Computed values

At the r2SCAN with spin–orbit coupling level, B19 MoRh (remark: not checked against measurements; the lattice has imaginary phonons at 295 K in one or more functionals) shows a spin-summed Fermi surface area of 47.3 Å⁻², a mean Fermi velocity vF of 6.26 ×10⁵ m/s and a N(EF) of 0.733 states/(eV atom).
According to LAK, Nb2AlC MAX phase (remark: not checked against measurements) has a spin-summed Fermi surface area of 22.7 Å⁻², a mean Fermi velocity vF of 6.32 ×10⁵ m/s and a N(EF) of 0.375 states/(eV atom).